{"compound": "the gas-phase reaction Ag(tfac) → Ag + tfac", "system": "tfac: trifluoroacetylacetonato", "method": "r2SCAN-D4//PBE0-D3(BJ)", "remark": "not checked against measurements", "BDE_298 [kJ mol⁻¹]": 247.8}
{"compound": "SiN:H (Si-rich, amorphous, H content 13 at.%, model Si52N56H16)", "system": "reaction Si-N + H2O → Si-OH + H-N of one molecule with one Si-N bond, attack on Si with 3 N and 1 Si neighbours at one 1.78 Å bond chosen for a low-lying transition state, the departing N joined to 3 Si at 103° and 113° to the bond", "method": "r2SCAN+rVV10", "remark": "this method missed its lab check on reaction energies; the glass is a bond-switching model", "free energy change of the reaction at 25 °C with every gaseous species at 1 bar [eV]": -0.39, "free energy change of the reaction at 400 °C with every gaseous species at 1 bar [eV]": 0.23, "free energy change of the reaction at 900 °C with every gaseous species at 1 bar [eV]": 1.01}
{"compound": "silanol-terminated SiO2(101) in the α-cristobalite structure, α_OH = 4.9 OH/nm² (single silanols only)", "system": "reaction La-O-H* + HfCl4 → La-O-HfCl3* + HCl (next cycle's ligand exchange; following O-H* + LaCp3 → O-La(C5H5)2* + CpH and then O-La(C5H5)2* + H2O → O-La(C5H5)(OH)* + CpH and then O-La(C5H5)(OH)* + H2O → O-La(OH)2* + CpH; the grafted La is bonded to two O and two OH of the surface), cell cross-section 1.63 nm² parallel to the surface", "method": "transition-state theory on RPBE//r2SCAN+rVV10", "remark": "r2SCAN+rVV10 missed its lab check on barriers; a higher saddle may lie on the way; a lower path may exist; other bonds change too; the products lie above the transition state; the reference surface relaxed to a lower form", "log₁₀ of the first-order rate constant for reaction from the adsorbed state, in s⁻¹, at 100 °C": -5.9, "log₁₀ of the first-order rate constant for reaction from the adsorbed state, in s⁻¹, at 200 °C": -1.9, "log₁₀ of the first-order rate constant for reaction from the adsorbed state, in s⁻¹, at 300 °C": 0.8, "log₁₀ of the first-order rate constant for reaction from the adsorbed state, in s⁻¹, at 400 °C": 2.7}
{"compound": "an O vacancy with added H near the interface of orthorhombic Hf0.5Zr0.5O2(100) on amorphous SiO2", "system": "0.3 Å into the orthorhombic Hf0.5Zr0.5O2 from interface 1", "method": "hybrid DFT (HSE06)", "remark": "one site in one model; the passivant doesn't stay bonded at the defect; includes a wider rearrangement of the stack; its depth differs with its charge; not checked against measurements", "binding energy (positive if bound) relative to a free H atom (Fermi level at the VBM of orthorhombic Hf0.5Zr0.5O2) [eV]": 6.01, "binding energy (positive if bound) relative to a free H atom (Fermi level at mid-gap of orthorhombic Hf0.5Zr0.5O2) [eV]": 3.23}
{"compound": "4-layer stack of BN in Ab Ca Ab Ba stacking", "system": "stacking written from the bottom layer up, anion sites capitalized", "method": "optB86b-vdW", "remark": "not checked against measurements", "interlayer spacing between layers 1 and 2 from the bottom (nearest atomic planes) [Å]": 3.256, "interlayer spacing between layers 2 and 3 from the bottom (nearest atomic planes) [Å]": 3.248, "interlayer spacing between layers 3 and 4 from the bottom (nearest atomic planes) [Å]": 3.275}
{"compound": "clean TiN(100) surface", "system": "O atom (bonded to C, and to Ti of the surface) of intact adsorbed acetone, coverage 0.86 × 10¹⁴ cm⁻²", "method": "PBEsol ΔSCF on r2SCAN+rVV10 geometries", "remark": "its lab check passed, but had no case like this", "O 1s XPS peak position on a Fermi-referenced binding-energy scale calibrated with one measured line [eV]": 530.56}
{"compound": "CH3CH(CH3)NCHC adspecies on the Si termination of NiSi2(111)", "method": "r2SCAN+rVV10//rev-vdW-DF2", "remark": "the same calculation in rev-vdW-DF2 missed its lab check", "ΔE_f (vs. CH4(g), NH3(g), H2(g)) [eV]": 5.25}
{"compound": "Ir (iridium)", "space_group": "Fm-3m", "system": "isolated 4 nm thick (111) slab, thickness of 18 atomic planes", "method": "DFT (r2SCAN)", "relaxed d_1,2 (top layer = 1) [Å]": 2.173, "relaxed d_2,3 (top layer = 1) [Å]": 2.213, "relaxed d_3,4 (top layer = 1) [Å]": 2.233}